Computed values

| formula | case | method | remark | result |
|---|---|---|---|---|
| near-interface P_In in an Al2O3/InP(001) stack with an In-terminated InP surface | 8.6 Å into the InP from interface 2, the lower cation-terminated (001) face of InP against Al2O3, at a site bonded to 4 P | HISS | one site in one model; the same calculation in HSE06 missed its lab check | +1/0 CTL relative to the InP VBM 1.23 eV |
| H interstitial adjacent to the In-terminated InP(001)/HfO2 interface | 1.3 Å into the InP from interface 2, the lower cation-terminated (001) face of InP against HfO2, bonded to 1 O at charge +1, bonded to 1 Hf + 1 In at charge -1 | HISS | one site in one model; a metastable level in HSE06; its depth differs with its charge; the same calculation in HSE06 missed its lab check | 0/-1 CTL relative to the InP VBM 0.88 eV |